DFT results

* Ag2ZnGeTe4 (I-42m), neutral Zn monovacancy, 32 atoms per supercell: rev-vdW-DF2 density of states within about 0.4 eV of the Fermi energy 0.402 states/eV per atom
* Mn3Ga (10-10) (P6_3/mmc), slab thickness = 8.8 Å: DFT-r2SCAN (remark: not the ground state; doubtful: the cells may be in different spin or electronic states, so their differences needn't come from the stated change) net magnetization 1.91 μ_B/atom